DFT results

BiSb3O6 [P1] / rev-vdW-DF2 / volume: 17.9 Å³/atom
sodium tin antimonide Na6SnSb [P-3m1] / r²SCAN / volume: 30.1 Å³/atom